DFT results

SrNiPdSi$_2$ (I-4m2) was studied in r²SCAN, where its 3d-projected electron count per Ni site in the occupied bands equals 8.9, its occupied Ni 3d band centre relative to E$_F$ equals -2.00 eV, its 4d-projected electron count per Pd site in the occupied bands equals 9.3, its occupied Pd 4d band centre relative to E$_F$ equals -4.13 eV, its 3p-projected electron count per Si site in the occupied bands equals 3.2 and its occupied Si 3p band centre relative to E$_F$ equals -3.15 eV.

Within r2SCAN+U, NaTl2PuI6 (R3) is found to have a 6s-projected electron count per Tl site in the occupied bands of 2.0, an occupied Tl 6s band centre relative to the VBM of -3.87 eV, a 6p-projected electron count per Tl site in the occupied bands of 0.8, a 6d-projected electron count per Pu site in the occupied bands of 2.0, a 5f-projected electron count per Pu site in the occupied bands of 5.3 and an occupied Pu 5f band centre relative to the VBM of -0.82 eV.

K$_4$Sb$_3$ (Cmcm) was studied in r2SCAN+rVV10, where its 3p-projected electron count per K site in the occupied bands equals 6.0, its occupied K 3p band centre relative to E$_F$ equals -14.80 eV, its 5s-projected electron count per Sb site in the occupied bands equals 1.7, its occupied Sb 5s band centre relative to E$_F$ equals -8.54 eV, its 5p-projected electron count per Sb site in the occupied bands equals 4.0 and its occupied Sb 5p band centre relative to E$_F$ equals -1.60 eV.

Ti3RhIr2Ga3 (P-62m) was studied in r²SCAN, where its 3d-projected electron count per Ti site in the occupied bands equals 2.8, its occupied Ti 3d band centre relative to E$_F$ equals -2.27 eV, its 4d-projected electron count per Rh site in the occupied bands equals 8.3, its occupied Rh 4d band centre relative to E$_F$ equals -3.18 eV, its 5d-projected electron count per Ir site in the occupied bands equals 7.9 and its occupied Ir 5d band centre relative to E$_F$ equals -3.39 eV.

Within r2SCAN+rVV10, Ba2P2S6 (P21/c) is found to have a 5p-projected electron count per Ba site in the occupied bands of 6.0, an occupied Ba 5p band centre relative to the VBM of -11.68 eV, a 3p-projected electron count per P site in the occupied bands of 2.9, a 3p-projected electron count per S site in the occupied bands of 4.8 and an occupied S 3p band centre relative to the VBM of -1.83 eV.

SrAg$_5$Te$_4$ (Immm) was studied in r2SCAN+rVV10, where its 4d-projected electron count per Ag site in the occupied bands equals 9.9, its occupied Ag 4d band centre relative to E$_F$ equals -4.19 eV, its 5s-projected electron count per Te site in the occupied bands equals 1.8, its occupied Te 5s band centre relative to E$_F$ equals -11.24 eV, its 5p-projected electron count per Te site in the occupied bands equals 4.9 and its occupied Te 5p band centre relative to E$_F$ equals -2.61 eV.

Within r²SCAN, SrIr$_4$In$_6$ (I-42m) is found to have a 5d-projected electron count per Ir site in the occupied bands of 8.2, an occupied Ir 5d band centre relative to E$_F$ of -2.22 eV, a 5s-projected electron count per In site in the occupied bands of 1.2, an occupied In 5s band centre relative to E$_F$ of -5.36 eV, a 5p-projected electron count per In site in the occupied bands of 1.9 and an occupied In 5p band centre relative to E$_F$ of -3.00 eV.

Within r²SCAN, RhP2 (Pnnm) is found to have a 4d-projected electron count per Rh site in the occupied bands of 8.1, an occupied Rh 4d band centre relative to E$_F$ of -3.42 eV, a 3p-projected electron count per P site in the occupied bands of 3.4 and an occupied P 3p band centre relative to E$_F$ of -4.02 eV.

Within r2SCAN+U, Ba2Ni3Fe8Sb2O22 (C2/m) is found to have a 5s-projected electron count per Sb site in the occupied bands of 0.7, an occupied Sb 5s band centre relative to the VBM of -9.04 eV, a 5p-projected electron count per Sb site in the occupied bands of 1.1, an occupied Sb 5p band centre relative to the VBM of -5.63 eV, a 2p-projected electron count per O site in the occupied bands of 5.2 and an occupied O 2p band centre relative to the VBM of -3.88 eV.

Within r²SCAN, Rb3KZn2Sn2 (Pm) is found to have a 4p-projected electron count per Rb site in the occupied bands of 6.0, an occupied Rb 4p band centre relative to the VBM of -12.63 eV, a 3p-projected electron count per K site in the occupied bands of 6.0, an occupied K 3p band centre relative to the VBM of -15.45 eV, a 3d-projected electron count per Zn site in the occupied bands of 10 and an occupied Zn 3d band centre relative to the VBM of -7.14 eV.

Within r²SCAN, LaRuSi$_3$ (I4mm) is found to have a 3p-projected electron count per Si site in the occupied bands of 2.6 and an occupied Si 3p band centre relative to E$_F$ of -3.56 eV.

Within r²SCAN, La$_2$Sc$_2$As$_2$O (I4/mmm) is found to have a 5d-projected electron count per La site in the occupied bands of 2.3, an occupied La 5d band centre relative to E$_F$ of -1.99 eV, a 4f-projected electron count per La site in the occupied bands of 0.1, an occupied La 4f band centre relative to E$_F$ of -2.14 eV, a 3d-projected electron count per Sc site in the occupied bands of 1.7 and an occupied Sc 3d band centre relative to E$_F$ of -2.93 eV.